| compound | space group | method | remark | enthalpy of formation [eV/atom] |
|---|---|---|---|---|
| SrMgGaGe2 | I-4m2, #119 | HSE06 hybrid DFT | doubtful: it includes the strain energy of another functional's geometry | -0.4 |
| RuRh8 | I4/mmm, #139 | DFT (PBEsol) | - | 0.0 |
| LaYPS | R3m, #160 | r2SCAN meta-GGA | - | -2.2 |
| Ti2PdN | P63/mmc, #194 | DFT (PBEsol) | - | -1.3 |
| Pd3AuSb8 | R-3, #148 | mBEEF | doubtful: it includes the strain energy of another functional's geometry | -0.4 |
| LaScCu2Ni2 | P-3m1 | HSE06 hybrid DFT | doubtful: it includes the strain energy of another functional's geometry | -0.3 |
| Sc3NiC4 | Immm, #71 | r2SCAN meta-GGA | - | -0.6 |
| Hf4TiVN4 | Cm, #8 | r2SCAN meta-GGA | - | -1.6 |
| Co4Pt4NiRh5 | Pm, #6 | BEEF-vdW | doubtful: it includes the strain energy of another functional's geometry | 0.1 |
| Y3Pd2 | P4/mbm, #127 | r2SCAN+D3(BJ) | - | -0.7 |
| Cs2SrMgBr6 | Fm-3m | N12 | doubtful: it includes the strain energy of another functional's geometry | -1.7 |
| CdZn4S2Te3 | R3m, #160 | HSE06 hybrid DFT | - | -0.7 |
| Ag2CuIn4 | C2/m, #12 | r2SCAN meta-GGA | - | 0.0 |
| Pt3S2Se2Te2 | C2/m, #12 | PET-MAD-S 1.6 (machine-learned potential) | doubtful: it relaxed to a cell whose proportions differ from the given one's by over 8% | -0.4 |
| Sr3CaAg8Al8 | I4mm, #107 | BEEF-vdW | doubtful: it includes the strain energy of another functional's geometry | -0.2 |
| Sc3CoIn2 | P4/mmm | vdW-DF2 | doubtful: it includes the strain energy of another functional's geometry | -0.3 |